compound & space group & theory & result \\
\hline
C$_6$H$_7$NO$_3$S & Pca2$_1$ & r2SCAN+rVV10 & shortest H–N distance 1.03 Å; shortest C–H distance 1.08 Å; shortest C–C distance 1.39 Å; shortest O–S distance 1.45 Å \\
C$_7$H$_8$N$_2$S & P2$_1$/c & r2SCAN+rVV10 & shortest H–N distance 1.01 Å; shortest C–H distance 1.08 Å; shortest C–N distance 1.33 Å; shortest C–C distance 1.39 Å; shortest C–S distance 1.70 Å \\
MgAl & Pmma & r²SCAN & shortest Mg–Al distance 2.94 Å \\
NiRh5Ga4 & P4/mmm & r²SCAN & shortest Rh–Ga distance 2.54 Å; shortest Ni–Rh distance 2.57 Å \\
YPt$_4$Au & F-43m & r²SCAN & shortest Pt–Pt distance 2.65 Å; shortest Pt–Au distance 3.12 Å; shortest Y–Pt distance 3.12 Å \\
ZnGaF$_5$ & Immm & r²SCAN & shortest Ga–F distance 1.85 Å; shortest Zn–F distance 1.88 Å \\
Na$_3$PrTb$_2$Te$_6$ & C2/m & r2SCAN+rVV10 & shortest Tb–Te distance 3.10 Å; shortest Na–Te distance 3.17 Å; shortest Pr–Te distance 3.18 Å \\
Pd$_6$PtIn & C2/m & r²SCAN & shortest Pd–Pd distance 2.76 Å; shortest Pd–Pt distance 2.77 Å; shortest Pd–In distance 2.79 Å \\